Compound, Space group, Case, Functional, Result
SnPtS2Se2, "Pm, No. 6", "atomically thin sheet, 3L", PBE+D3(BJ), mean NN distance 2.479 Å; thickness excluding van der Waals radii 13.71 Å; average interlayer distance d 5.394 Å
(10-10)-oriented CuAl3 surface, "P-3m1, No. 164", film 7.2 angstroms in thickness, GGA-PBEsol, mean NN distance 2.547 Å; height difference between the highest and lowest nuclei in the film 4.911 Å; shortest interatomic distance 2.482 Å
FeNiB, Fmmm, "(110) surface, 3.6 Å film", GGA-PBEsol, DOS within ~0.2 eV of EF 0.957 states/eV per atom; near-EF spin polarization -49.05 %; maximum local spin moment 2.537 μB
Co3PdSi4, R3, "Ga substituting for Co, 1 in 12", r²SCAN, DOS within ~0.4 eV of EF 0.361 states/eV per atom
Ru3Co4, C2/m, "(100) surface, 4.1 Å film", GGA-PBE, vacuum work function 4.73 eV
B2 RhAl, Pm-3m, "(110) surface, 12.7 Å film", WC, DOS within ~0.2 eV of EF 0.329 states/eV per atom
HfWMo2SeTe7, "Pm, No. 6", -, rev-vdW-DF2, DOS within ~0.4 eV of EF 0.356 states/eV per atom; mixing energy relative to W2Mo2SeTe7 and Hf2Mo2SeTe7 in the Pm structure 7.837 meV/atom
copper chromium disulfide (CuCrS2), "R3m, No. 160", "(11-20) facet, film 5.2 angstroms in thickness", vdW-DF2, net magnetization 0.75 Bohr magnetons per atom